DFT results

When Li4SiO4 [Cm] is calculated with r2SCAN, harmonic, the softest optical mode frequency at the Γ point (r2SCAN, negative for an unstable mode) is 248 1/cm, the frequency of the top phonon branch at Γ at the r2SCAN level, ignoring LO-TO splitting is 905 1/cm, the r2SCAN frequency of the softest cell-doubling mode (imaginary shown as negative) is 116 1/cm, the frequency of the leading phonon instability in r²SCAN (negative, 0 if no mode is unstable) is 0 1/cm, the highest phonon frequency calculated with r2SCAN is 1020 1/cm and the mode-averaged phonon frequency ω_avg from the r2SCAN meta-GGA is 473 1/cm. When LiB2F7 [C2/m] is calculated with r2SCAN meta-GGA, the volume is 12 Å^3/atom. When Ca₂Zn₂SnN₄ [R3̄m] is calculated with r2SCAN meta-GGA, the calculated density is 5.64 g/cm³, the decomposition energy ΔEd (compound minus competing phases) is 10 meV per atom and the cohesive energy of the solid is 3.84 eV/atom. When SmAu₄Cd₂ [I4/mmm] is calculated with r2SCAN meta-GGA, the volume is 20 Å^3/atom. When MoSCl [P2₁/m] is calculated with r2SCAN+rVV10, the formation energy per atom is -0.9 eV/atom. We ran r2SCAN, of the electrons alone, at long wavelengths on Ba4TiP4 [P-43n] and found that its index of refraction is 2.779 and its birefringence δ is 0.000. When LaBiO₂Se [I4mm] is calculated with r2SCAN with spin-orbit coupling, the r2SCAN spin splitting at the valence band maximum is 0.000 meV, the αR (VBM, r2SCAN) is 0.00 eV Å, the CB-edge spin splitting Δc from r2SCAN is 44 meV, the r²SCAN conduction-band-edge Rashba constant is 0.89 eV Å and the uniaxial spin fraction at the CB edge (r2SCAN) is 50 %. We ran rev-vdW-DF2 on KTl2OsO6 [C2/m] and found that its volume is 19 Å^3/atom. When MgZnTcO₄ [Imm2] is calculated with r2SCAN meta-GGA, the formation energy per atom is -2.1 eV/atom. When BiNbO₄ [I4₁/amd] is calculated with r2SCAN+rVV10, the formation energy per atom is -2.2 eV/atom. When chernovite-(Y) (YAsO₄) is calculated with DFT (PBE), the calculated density is 4.67 g/cm³, the decomposition energy ΔEd (compound minus competing phases) is -155 meV per atom and the cohesive energy of the solid is 5.65 eV/atom. Experimentally, it has a density of 4.866 g/cm³ (chernovite, single crystal, calculated from X-ray cell). We ran r2SCAN meta-GGA on Ta₃Co₃B₂P [P6̄2m] and found that its formation energy per atom is -0.6 eV/atom. When Cs2RuH6Te [Cm] is calculated with r2SCAN meta-GGA, the H Bader charge is -0.23 e. We ran HSEsol on BaCu2SiSe4 [Ama2] and found that its volume is 24 Å^3/atom. When TlAuS₂ [P4/mbm] is calculated with r2SCAN+rVV10, the calculated density is 7.98 g/cm³, the decomposition energy ΔEd (compound minus competing phases) is 10 meV per atom, the cohesive energy of the solid is 3.31 eV/atom and the electronic DOS g(EF) is 0.04 per eV per atom. We ran r2SCAN meta-GGA on LuSeF [P6₃/mmc] and found that its r2SCAN high-frequency relative permittivity is 5.08.